Crystal & Functional & Si-F distance (broken bond, in the product) [Å] & Si-F Mayer bond order (broken bond, in the product) & Si-Si distance (new bond in the product) [Å] & Si-Si Mayer bond order (new bond in the product) & Si-F distance (new bond in the product) [Å] & Si-F Mayer bond order (new bond in the product) \\
\hline
insertion reaction SiF4 + SiHCl → SiHClFSiF3 in the gas phase & ωB97X-D3(BJ) & 3.21 & 0.00 & 2.33 & 0.90 & 1.60 & 1.13 \\